DFT results

We ran r2SCAN+rVV10 on initially bare Ag(111), after adsorbing 4.6 O per nm² (0.86 nm² cell) (remark: a rebuilt layer, which a real surface needn't reach; from a provisional projection) and found that its mean O-Ag ICOHP (added O bonded to 3 Ag) is -2.20 eV and its mean O-Ag bond order ICOBI (added O bonded to 3 Ag) is 0.35.